DFT-r2SCAN run on Hf2PdPt (Amm2) finished: states at the Fermi level = 0.48 per eV per atom
DFT-r2SCAN run on Hf4RhCu (P4/mmm, No. 123) finished: interband ε2 (3 eV) = 16, interband ε2 (5 eV) = 10
DFT-r2SCAN run on TaNbMo2B4 (Amm2, No. 38) finished: mean Bader basin volume (Ta) = 12.2 Å³, mean Bader basin volume (Nb) = 11.9 Å³, mean Bader basin volume (Mo) = 13.4 Å³, mean Bader basin volume (B) = 8.8 Å³
r²SCAN+U+rVV10 run on K2VI5 (C2) finished: electron density of states mass = 7.7 m_e, effective density of conduction states at 300 K = 5.3e+20 per cm³, distance to the next conduction band of its spin = 0.03 eV, hole mass = 7.6 m_e, hole density of states mass = 11 m_e, effective density of valence states at 300 K = 9.2e+20 per cm³
r²SCAN+rVV10 run on C15H13Cl4N3Zn (Imm2) finished: energy above hull = 201 meV/atom, cohesive energy = 4.88 eV/atom, density = 1.69 g/cm³
r²SCAN+rVV10 run on Cs2NbTe3 (Cmcm, No. 63) finished: nearest neighbours (Nb–Te) = 2.62 Å, nearest neighbours (Cs–Te) = 3.78 Å
DFT-r2SCAN run on RbCuF5 (P4/mmm, No. 123) finished: mean electron effective mass = 0.81 m_e
DFT-r2SCAN run on Ag4Cu6F19 (I23, No. 197) finished: volume = 13.1 Å³/atom
r²SCAN+U+rVV10 run on ZrVI6 (P-31m) finished: electron mass (in the ab plane) = 14 m_e, electron mass (along c) = 0.95 m_e
DFT-HSE06 run on SrFeHf2N4 (Cmcm, No. 63) finished: calculated band gap = 0.50 eV
r²SCAN+rVV10 run on CsInCl4 (I41/a, No. 88) finished: mean electron effective mass = 0.68 m_e
DFT-r2SCAN run on Mg2PtGe2 (C2/m, No. 12) (remark: metallic, and in good metals electrons carry most of the heat) finished: bulk over shear modulus = 3.19, longitudinal sound speed = 4.23 km/s, transverse sound speed = 1.99 km/s, mean sound speed = 2.24 km/s, Debye temperature = 254 K, minimum lattice thermal conductivity = 0.66 W/(m K)